Compound  System  Theory  Isotropic ¹³C hyperfine coupling a [MHz]  Axial ¹³C hyperfine coupling b (A∥ = a + 2b) [MHz]  Net spin on the atom (in its Voronoi cell) [electrons]
cubic diamond (carbon)  O_{C}–O_{C} center, charge +1, spin 1/2, about Cs symmetry, nucleus: C with 4 C at 1.49 to 1.55 Å, 1.49 Å from the atom with the most spin  DD-PBE0 on HSE06 geometries  -22.2  0.94  -0.005
4H-silicon carbide  Sc_{Si}–F_{C} center, 4H polytype, charge -1, spin 1/2, on the hexagonal site of Si and the quasi-cubic site of C, about Cs symmetry, nucleus: C with 4 Si at 1.88 to 1.94 Å, 3.46 Å from the atom with the most spin, mean of 2 alike  DD-PBE0 on HSE06 geometries  40.0  3.38  0.046